DFT results

α-cristobalite SiO$_2$(101) surface with 4.9 Cl atoms per nm², (dimethylamino)trimethylsilane adsorbed, 1.63 nm² cell | transition-state theory on HSE06-D3(BJ)//r2SCAN+rVV10 (remark: not checked against measurements) | common logarithm of k$_{des}$ in s⁻¹ for the molecularly adsorbed species leaving intact at 150 °C: 12.1 | common logarithm of k$_{des}$ in s⁻¹ for the molecularly adsorbed species leaving intact at 250 °C: 12.9
gas-phase NiO homolysis to Ni and O | B2GP-PLYP-D3(BJ)//ωB97X-D3(BJ) (remark: not checked against measurements; the double hybrid and the other functionals disagree; spin-contaminated) | ΔE$_{diss}$(0 K): 2.67 eV
MoBr$_4$ adsorbed on the Mo/N-terminated (001) surface of β-Mo$_2$N | rev-vdW-DF2 | vibrational zero-point energy change accompanying adsorption: 0.03 eV | q$_{ads}$ (Bader): -1.12 e | work function shift on adsorption at 1 adsorbate per 1.08 nm²: 0.51 eV | highest adsorbate normal-mode frequency (harmonic approximation): 238 cm⁻¹
InP (F$\bar{4}$3m), shear displacement of 1/2[1$\bar{1}$0] across the (111) slip plane, in the shuffle set, under 3% compressive strain along the plane's normal, counting the work against that constant stress | HSE06 on r2SCAN geometries (remark: not checked against measurements) | unstable stacking-fault energy, relaxed only along the normal: 1048 mJ/m²
beta-Si$_3$N$_4$ (P6$_3$/m), Si self-interstitial, charge -1, Cs symmetry, atom: the defect's Si, with 1 N and 2 Si as neighbours | RPBE at r2SCAN's lattice | Einstein frequency along the stiffest axis (all other atoms fixed): 386 cm⁻¹
first transition state in the aqueous cleavage of the Si-C bond of Si(OH)3-C(SiH3)3 (a cluster model of SiC or SiCO) by HF2⁻, 3 further explicit waters, etchant at 1 mol/L, associative path; at this point: Si-F forms | ωB97M-V/SMD//B3LYP-D4 | Si–C(leaving group) Wiberg bond index: 0.71 | central Si atomic charge (IAO): 1.82 e | IAO partial charge of the leaving carbon atom: -1.45 e | WBI of the forming Si–F bond: 0.15
fluorine incorporated in place of oxygen in an amorphous oxide of In, Ga and Zn in the atomic ratio 2:2:1, Fermi level at the conduction band minimum, against ½F2 and ½O2 | HSE06 hybrid DFT (remark: a learned potential made the glass; not checked against measurements; some sites trap no further electrons; some of its traps are shallow in r2SCAN, and may ionise in a larger cell) | formation energy spread (1σ) over sites at charge -1: 0.44 eV
NiAs-type PtPb, r2SCAN structure | PBEsol + Boltzmann transport with a constant mean free path (remark: the same calculation in r2SCAN missed its lab check; the mean Hall coefficient's sign depends on the scattering that is assumed) | initial slope dρ_H/dB of the ordinary Hall resistivity for B ∥ a at 295 K (negative if electron-like): -0.069 ×10⁻¹⁰ m³/C | R$_H$ (ordinary, B → 0, B ∥ c, T = 295 K, negative if electron-like): -0.633 ×10⁻¹⁰ m³/C | ordinary ⟨R$_H$⟩ (295 K, B → 0, orientation average): -0.257 ×10⁻¹⁰ m³/C
gaseous SeI4, name: selenium tetraiodide | ωB97M-V//ωB97X-D3(BJ) | I 5p AO contribution to the ionized MO (vertical ionization): 91 % | Se 4s AO contribution to the ionized MO (vertical ionization): 6 % | hole-orbital RMS radius (vertical ionisation): 3.0 angstrom
N in place of one Al atom 4.0 Å below the Al-terminated Al3Ti(110) surface, N relaxes off the site | rev-vdW-DF2 | height h of N above the top atoms of the bare surface: -2.55 angstrom | off-centre displacement of the nitrogen atom: 1.97 angstrom | N–Ti NN distance: 1.95 angstrom | N–Al NN distance: 2.05 angstrom | Bader effective charge of N: -2.07 e | maximum atomic displacement d$_{max}$ in the host: 0.18 angstrom
non-crystalline InGaZnO$_4$, Zn atom (bonded to 5 O; 3.49 Å from the defect) at an O vacancy (charge 0; the missing O was bonded to 1 In, 2 Ga and 1 Zn; nearest metals In at 1.6 Å, Zn at 2.0 Å, Ga at 2.3 Å, Ga at 2.5 Å and Ga at 2.8 Å) | r2SCAN meta-GGA (remark: such values missed their lab check; a learned potential made the glass) | nuclear quadrupole coupling constant C_Q of ⁶⁷Zn: -17.4 MHz | asymmetry η$_Q$ of the quadrupole coupling tensor: 0.68
Ir (Fm$\bar{3}$m), in shear on (110) along [1-10], other stresses relaxed | r2SCAN meta-GGA | strain normal to the shear plane at 1.4% shear strain: 0.0 % | strain normal to the shear plane at 3.5% shear strain: 0.0 % | strain normal to the shear plane at 7% shear strain: 0.0 % | strain normal to the shear plane at 10.5% shear strain: 0.1 %
isolated neutral Co–Sr diatomic system, lowest electronic state found, relative to the separate atoms | scalar-relativistic PBE0 (remark: not checked against measurements) | interaction energy at a separation of 0.25 Å: 10452.6 eV | interaction energy at a separation of 0.3 Å: 6887.7 eV | interaction energy at a separation of 0.35 Å: 4561.6 eV | interaction energy at a separation of 0.4 Å: 3156.6 eV | interaction energy at a separation of 0.45 Å: 2268.4 eV | interaction energy at a separation of 0.5 Å: 1657.0 eV
glassy Al$_2$O$_3$, one Kr atom, at one cell's lowest site, centred 2.25 Å from the nearest atom of the undisturbed glass, closest contact Kr to O 2.58 Å | r2SCAN on r2SCAN+rVV10 geometries (remark: not checked against measurements; a learned potential made the glass) | incorporation energy E$_{inc}$ (free-gas reference, negative means bound): 2.05 eV
clean In$_2$O$_3$(111) (bixbyite, space group Ia-3), C atom (in C2H5S; bonded to 2 H, C and S) of reacted EtSH (split into C2H5S (on In) and H (on O)), coverage 0.56 per nm² | PBEsol ΔSCF on r2SCAN+rVV10 geometries (remark: its lab check passed, but had no case like this; other products may be lower) | binding energy E$_b$ of the carbon 1s level with respect to the vacuum level of the surface without adsorbates (calibrated to one measured line): 290.51 eV
gas-phase reaction Zn(acnac)2 → Zn(acnac) + acnac, acnac: 4-methylamino-3-penten-2-onato | PBE0-D3(BJ) | d$_{reactant}$(Zn-N), leaving ligand: 1.971 angstrom | d$_{reactant}$(Zn-O), leaving ligand: 1.943 angstrom | sum of Wiberg-Mayer bond orders to the leaving ligand: 0.46 | Σq_Bader over the atoms of the leaving ligand, reactant state: -0.65 e | electronic dissociation energy to unrelaxed fragments: 459 kJ mol⁻¹